Q: What does r2SCAN give for Ca₃Cd₂Cu₂As₄ (P3̄m1)?
A: The density is 5.376 g/cm³, the mean distance to the nearest neighbour is 2.692 Å, the lattice constant a is 4.262 Å, the lattice constant c is 15.15 Å and the mean distance from the Cd site to its 7 nearest neighbours is 2.883 Å.

Task: estimate the PBEsol result for TiAl₂ (Cmmm) (-2% equibiaxial strain in (100)).
Answer: density of states within about 0.2 eV of the Fermi level 0.455 states/eV per atom, energy relative to the unstrained cell 9.485 meV/atom and mean in-plane stress, positive in tension -5.062 GPa

Q: What does r²SCAN+D4 give for SrMgZn₅ (I4̄m2)?
A: The volume is 18.2 Å³ per atom.

Q: What does PET-MAD-S 1.6 (machine-learned potential) give for K3Bi3TeS2Se3 (Cm)?
A: The transverse speed of sound in a polycrystal is 1.923 km/s and the elastic Debye temperature is 203.4 K.

Task: estimate the PBEsol+SOC result for TiCo₂Al₂ (I4/mmm) (under 4 GPa pressure).
Answer: magnetic moment 0.50 μB per atom

Task: estimate the PET-OMat-S (machine-learned potential) result for NbNi6Cd (P4/mmm).
Answer: shear modulus (Hill average) 77.10 GPa, Young's modulus (Hill average) 201.5 GPa, elastic constant C11 246.6 GPa, elastic constant C12 140.2 GPa, elastic constant C13 138.5 GPa and elastic constant C33 238.4 GPa

Task: estimate the PBE0 result for Ba₂AgAs (Fm3̄m).
Answer: calculated band gap 1.01 eV

Q: What does HSE12 give for Ni₂AuSn₂ (P3m1)?
A: The lowest optical phonon at the zone centre (negative if imaginary) is 69.27 cm⁻¹.